Computed values

formula	symmetry	system	method	remark	result
Pt₃TeS₄Se	R3	2D sheet, 1 layer thick	LDA	doubtful: it includes the strain energy of another functional's geometry	enthalpy of formation -0.4 eV atom⁻¹
Ta2V2C3	C2/m	-	PET-OMAD-S (machine-learned potential)	without LO-TO splitting	highest optical phonon frequency at Γ 740 1/cm
Mg₂MnI₆	-	2D sheet	PBEsol	-	largest local spin magnetic moment μ_spin 4.484 Bohr magnetons
B₅P₂AsSb₂	C2	selenium atom occupying an antimony lattice site, 1 in every 8 substituted	SevenNet-l3i5 (machine-learned potential)	-	substitution energy -0.7 eV